First-principles data

formula & space group & system & theory & remark & result \\
\hline
gas-phase ion-pair formation e⁻ + LaH(OMe)2 → La(OMe)2⁺ + H⁻ + e⁻ & - & - & ωB97M-V//ωB97X-D3(BJ) & not checked against measurements & thermochemical onset at 0 K 6.84 eV \\
polar orthorhombic Hf$_{0.5}$Zr$_{0.5}$O$_{2}$ (space group 29) with cation-site Y at 6.25% and compensating O vacancies on 1.56% of the O sublattice & - & (111) film at +1% biaxial strain, one quasi-random Hf15Zr15Y2O63 cell, uniform polarization reversal with the polar and spacer layers swapping roles & r2SCAN meta-GGA & the same calculation in r2SCAN+rVV10 missed its lab check; real films switch at far lower fields & E$_{c}$,int from the path's maximum slope, forward direction 9.3 MV/cm; intrinsic coercive field from the maximum slope of the switching path, backward 7.4 MV/cm \\
Ge (Fd-3m) with As on 1.85% of the Ge sites (8.1×10²⁰ cm⁻³) & - & periodic array of neutral dopants, at the undoped r2SCAN lattice, no spin-orbit coupling, conduction band edge taken at L & TASK on r²SCAN geometries & the same calculation in HSE06 missed its lab check & optical band gap widening of the undoped host with the same number of electrons in the rigid-band model 0.584 eV; optical mass m$_{opt}$ of the unperturbed host bands filled to the same electron concentration 0.171 mₑ; bare plasma frequency ω$_{p}$ of the pristine host under rigid-band n-type doping to the same carrier density 2.56 eV \\
wurtzite Al0.75Sc0.25N with Lu on 8.33% of the cation sites & - & stress-free, one quasi-random Al32Sc12Lu4N48 cell & DFT-LDA & - & open-circuit LA velocity along c, v$_{L}$^D 7.90 km s⁻¹ \\
Cu$_{2}$O(100) surface bearing 5.6 bridging OH groups per nm², representing the native oxide of copper & - & bis(ethylcyclopentadienyl)ruthenium adsorbed on a full inhibitor layer of acetylacetone (enol) (bound by Hacac + OH* → C5H7O2* + H2O; 2.8 per nm²), less one molecule per cell,, 1.43 nm² cell & HSE06-D3(BJ)//r²SCAN+rVV10 & not checked against measurements & molecular adsorption energy, E(surface + molecule) − E(surface) − E(molecule) -1.04 eV \\
gas-phase reaction MoO2Br2 + Si(OH)(CH3)(OSiH3)2 → MoO(OSi(CH3)(OSiH3)2)(OH)Br2 & - & second reactant: a molecular model of a silanol beside a methyl; surface modeled: a low-k organosilicate & transition-state theory with Eckart tunneling on ωB97M-V//ωB97X-D3(BJ) & not checked against measurements & log10 of the reaction efficiency k/k$_{coll}$ at 100 °C in the high-pressure limit -16.4; log10 of the reaction efficiency k/k$_{coll}$ at 200 °C in the high-pressure limit -14.7; log10 of the reaction efficiency k/k$_{coll}$ at 300 °C in the high-pressure limit -13.6; log10 of the reaction efficiency k/k$_{coll}$ at 400 °C in the high-pressure limit -12.8 \\
[HfCl$_{2}$(OH)$_{4}$]2- + Cl- + H+ = [HfCl$_{3}$(OH)$_{3}$]2- + H$_{2}$O (aqueous) & - & - & r²SCAN-D4/SMD//B3LYP-D4 with no outer waters and a literature proton hydration energy & not checked against measurements, and ωB97M-V/SMD's mean absolute error on binding constants is 8.1 log units & log K at 25 °C 11.3 \\
N on O's site in amorphous In-Ga-Zn oxide (In:Ga:Zn = 2:2:1) & - & at an O site originally bonded to Ga at 1.86 Å, Ga at 1.92 Å, In at 2.17 Å & r2SCAN meta-GGA & a learned potential made the glass; not checked against measurements, and a related check on crystals missed; the RPA puts such levels lower in energy; one site in one model & (+1/-1) level's depth below the conduction band minimum 0.92 eV \\
CHC(C)OH(a) → CHC(C)O(a) + H(a) on the Cu(111) facet & - & - & harmonic transition-state theory on optB88-vdW//rev-vdW-DF2 & the same calculation in rev-vdW-DF2 missed its lab check on barriers & log10(k$_{f}$/s⁻¹) at 200 °C -2.4; log10(k$_{f}$/s⁻¹) at 300 °C 0.4; log10(k$_{f}$/s⁻¹) at 400 °C 2.4; log10 of the reverse rate constant in s⁻¹ at 300 °C, per site at unit coverages 5.3 \\
the aqueous cleavage of the Si-O bond of Si(OSiH3)3-OH (a cluster model of SiO2) by water (helped by H3PO4) & - & 3 further explicit waters, etchant at 1 mol/L, associative path & PBE0-D3(BJ)/SMD//B3LYP-D4 & this method missed its lab check; the change with temperature is unreliable & log10 k (Eyring, per bond, k in s⁻¹, 80 °C, 1 M etchant) 0.2; log10 k (Eyring, per bond, k in s⁻¹, 160 °C, 1 M etchant) 0.4 \\
gas-phase dissociative ionization e⁻ + RuCp(CO)2 → RuCp(CO)⁺ + CO + 2 e⁻ & - & - & r²SCAN-D4//ωB97X-D3(BJ) & not checked against measurements & thermochemical onset at 0 K 9.19 eV \\
amorphous InGaZnO4 (cooled at 3 K/ps) & - & O atom (bonded to 2 In and 1 Ga; to 2 In, 1 Ga and 1 Zn without the defect; 2.77 Å from the defect) at an O vacancy (charge +2; the missing O was bonded to 3 In; nearest metals In at 1.9 Å, In at 2.3 Å, In at 2.3 Å, Ga at 3.0 Å and Ga at 3.5 Å) & HSE06 on r²SCAN geometries & such values missed their lab check; a learned potential made the glass & electric quadrupole coupling constant C_Q of the O-17 nucleus 4.21 MHz \\
dimerized (100) face of Si$_{0.5}$Ge$_{0.5}$ (2×1 reconstruction, every dimer atom singly H-terminated) & - & reaction Si-H* + SiMe3(NMe2) → Si-NMe2* + SiHMe3 (SiMe3(NMe2) = (dimethylamino)trimethylsilane), 1.22 nm² cell & rev-vdW-DF2//r²SCAN+rVV10 & not checked against measurements; one random arrangement of the alloy & reaction energy from the separated reactants to the adsorbed products -0.38 eV; ΔE, separated reactants → separated products -0.12 eV; reaction energy for desorption of the gaseous product 0.26 eV \\
(Mg, Zr)-codoped w-GaN with Mg on 16.7% and Zr on 16.7% of cation sites & - & (0001) film at +2% biaxial strain, one quasi-random Ga32Mg8Zr8N48 cell & r2SCAN meta-GGA & not checked against measurements & a-axis lattice constant 3.359 Å; cell parameter c 5.128 Å \\
otherwise H-covered Si(001)-2×1 with rebonded SB steps & - & reaction PH2C(CH3)3(g) → PHC(CH3)3* + H* (dissociative adsorption) at two neighbouring rebonded atoms at a step's foot (bare Si and bare Si), 4.73 nm² cell & r²SCAN+rVV10 & - & P–Si distance for the bond formed in the reaction, in the product 2.26 Å; H–Si distance for the bond formed in the reaction, in the product 1.49 Å \\
ZnTe & F-43m & As on Zn's site & r²SCAN+rVV10 with HSE06 band edges & a charge may not be stable & zero-phonon transition energy for hole capture by the q = 0 defect 1.23 eV; d$_{FC}$ (hole capture, initial charge state 0) 0.66 eV; average phonon energy for hole capture in charge state 0 10 meV; lower-bound Huang-Rhys factor for capture of a hole by the defect with charge 0 69.6; classical hole capture barrier (q = 0) 0.12 eV; FWHM at 300 K of the luminescence from hole capture by a centre of charge 0 0.44 eV \\
bare GaN(10$\bar{1}$0) & - & neutral Sn atom on Ga's site, 1.32 nm² cell & HSE06-D3(BJ)//r²SCAN+rVV10 & r2SCAN+rVV10 missed its lab check; the reference has a trapped carrier, so it depends on that one's depth & total-energy difference E$_{surface}$ layer − E$_{6th}$ layer -1.78 eV; subsurface segregation energy from layer 6 to layer 2, negative if favored -0.85 eV; 6th-to-3rd-layer segregation energy, negative when segregation is favoured -0.33 eV; E$_{seg}$, 6th → 4th layer (negative if favorable) -0.29 eV \\
Al$_{4}$Ca & I4/mmm & Ca self-interstitial & DFT (PBEsol) & not checked against measurements & defect formation energy (effective), E$_{f}$^eff, for the on-stoichiometry crystal at 300 °C 3.64 eV \\
gas-phase dissociative electron attachment e⁻ + SnMeBr → SnBr⁻ + CH3 & - & - & CCSD(T)//ωB97X-D3(BJ) & not checked against measurements & thermochemical onset at 0 K 0.91 eV \\
amorphous In-Ga-Zn oxide (In:Ga:Zn = 4:2:3) & - & O atom (bonded to 2 In and 2 Zn; 3.63 Å from the defect) at an O vacancy (charge +2; the missing O was bonded to 2 In, 1 Ga and 1 Zn; nearest metals Zn at 2.0 Å, In at 2.3 Å, In at 2.4 Å, Ga at 2.5 Å and Ga at 2.7 Å) & r2SCAN meta-GGA & such values missed their lab check; a learned potential made the glass; the sign means little, as η is near 1 & electric quadrupole coupling constant C_Q of the O-17 nucleus 2.93 MHz; electric-field-gradient (EFG) asymmetry η 0.95 \\
gaseous HfMeF2 & - & name: difluoro(methyl)hafnium & ωB97M-V//ωB97X-D3(BJ) & not checked against measurements & IP_vert 7.68 eV; IE_ad 7.26 eV; electron affinity (vertical) 0.85 eV; EA (adiabatic) 0.90 eV; anion vertical detachment energy 0.95 eV \\
In-Ga-Zn oxide (amorphous, 2:1:1 metal atomic ratio) & - & O atom (bonded to 4 In; 3.59 Å from the defect) at an O vacancy holding one H (charge +1; as H on metal; the missing O was bonded to 3 In and 1 Zn; nearest metals Zn at 1.9 Å, In at 2.2 Å, In at 2.4 Å, In at 2.6 Å and In at 3.5 Å) & LAK on r²SCAN geometries & such values missed their lab check; a learned potential made the glass & electric quadrupole coupling constant C_Q of the O-17 nucleus 2.48 MHz \\
the gas-phase oxidative addition MoCp2 + H2 → MoH2Cp2 & - & - & ωB97X-D3(BJ) & - & Δ$_{r}$S(298 K, 1 bar) -148.3 J/(mol K); vibrational zero-point term in Δ$_{r}$H 24.6 kJ/mol \\
hydroxylated monoclinic ZrO$_{2}$($\bar{1}$11) facet bearing 4.5 bridging OH groups per square nanometer & - & reaction [C2H3O2]* + MoCl5 → Cl* + [C2H3O2]MoCl4* at a full inhibitor layer of acetic acid (bound by AcOH + OH* → C2H3O2* + H2O; 4.5 per nm²), 1.33 nm² cell & optB88-vdW//r²SCAN+rVV10 & not checked against measurements; in the adsorbed product the ligand only bridges to the surface; other bonds change too & reaction energy from the separated reactants to the adsorbed products -0.99 eV \\